At the r2SCAN+rVV10 level, the reaction PH3(g) → PH2* + H* (dissociative adsorption) at the two atoms of one dimer (bare Si and bare Si) on otherwise Cl-passivated Si(001)-2×1 surface (A = 2.36 nm² per surface cell) shows a TS distance between the P and Si atoms that become bonded of 2.28 Å, a TS distance between the H and Si atoms that become bonded of 2.05 Å, a R(P-H) in the transition-state geometry, bond broken of 1.58 Å and a νi(TS), lower bound of 903 cm-1.